We ran DFT (r2SCAN) on RbNa$_5$Be$_8$O$_{11}$ (P-1) (remark: without LO-TO splitting) and found that its highest-frequency Γ mode without LO–TO splitting is 1083 cm⁻¹.
When RuC4O4 (Ibam) is calculated with r2SCAN+rVV10 (remark: without LO-TO splitting), the highest-frequency Γ mode without LO–TO splitting is 2177 cm⁻¹.
When TlGdSe$_2$ (R-3m) is calculated with r2SCAN+rVV10 (remark: without LO-TO splitting), the highest-frequency Γ mode without LO–TO splitting is 163 cm⁻¹.
We ran r2SCAN+U on ZrMoO$_4$ (I4$_1$/amd) (remark: has imaginary modes; without LO-TO splitting) and found that its highest-frequency Γ mode without LO–TO splitting is 687 cm⁻¹.
We ran DFT (r2SCAN) on Heusler Ru$_2$TiSn (remark: without LO-TO splitting) and found that its highest-frequency Γ mode without LO–TO splitting is 231 cm⁻¹.
We ran r2SCAN+U on Co$_2$(SO$_4$)$_3$ (cobaltic sulfate) (R-3c) (remark: has imaginary modes; without LO-TO splitting) and found that its highest-frequency Γ mode without LO–TO splitting is 1222 cm⁻¹.
We ran DFT (r2SCAN) on CdZnO$_2$ (Pna2$_1$) (remark: without LO-TO splitting) and found that its highest-frequency Γ mode without LO–TO splitting is 536 cm⁻¹.
We ran DFT (r2SCAN) on YbHCl (P4/nmm) (remark: without LO-TO splitting) and found that its highest-frequency Γ mode without LO–TO splitting is 1049 cm⁻¹.
We ran DFT (r2SCAN) on KLiSi$_2$O$_5$ (P2$_1$) (remark: without LO-TO splitting) and found that its highest-frequency Γ mode without LO–TO splitting is 1100 cm⁻¹.
When CaMg2Ga2N4 (Cm) is calculated with DFT (r2SCAN) (remark: without LO-TO splitting), the highest-frequency Γ mode without LO–TO splitting is 750 cm⁻¹.
We ran r2SCAN+rVV10 on Ba$_4$In$_2$Se$_2$S$_5$ (P4/mbm) (remark: without LO-TO splitting) and found that its highest-frequency Γ mode without LO–TO splitting is 364 cm⁻¹.
When CuCd$_2$GaSe$_4$ (I-42m) is calculated with r2SCAN+rVV10 (remark: without LO-TO splitting), the highest-frequency Γ mode without LO–TO splitting is 234 cm⁻¹.
When PbSeO3 (P21/m) is calculated with DFT (r2SCAN) (remark: without LO-TO splitting), the highest-frequency Γ mode without LO–TO splitting is 793 cm⁻¹.
When Ba$_2$UO$_2$(PO$_4$)$_2$ (C2/m) is calculated with DFT (r2SCAN) (remark: has imaginary modes; without LO-TO splitting), the highest-frequency Γ mode without LO–TO splitting is 1132 cm⁻¹.
We ran r2SCAN+rVV10 on Sr$_4$Bi$_2$O (I4/mmm) (remark: has imaginary modes; without LO-TO splitting) and found that its highest-frequency Γ mode without LO–TO splitting is 290 cm⁻¹.
When RbO$_2$H$_2$F (P-42$_1$m) is calculated with DFT (r2SCAN) (remark: without LO-TO splitting), the highest-frequency Γ mode without LO–TO splitting is 3162 cm⁻¹.